Computed values

[r²SCAN shifted to the HSE06 gap] orthorhombic WLa2O6 (P212121): refractive index extrapolated to infinite wavelength = 2.08, electronic dielectric constant = 4.32, index of refraction at 589 nm = 2.13, long-wavelength birefringence = 0.036, Δn at 589 nm = 0.039, νd = 29
[r²SCAN+rVV10 shifted to the HSE06 gap] monoclinic C12H12N2S2 (P21/c): refractive index extrapolated to infinite wavelength = 1.91, electronic dielectric constant = 3.63, index of refraction at 589 nm = 1.98, long-wavelength birefringence = 0.397, Δn at 589 nm = 0.479, νd = 15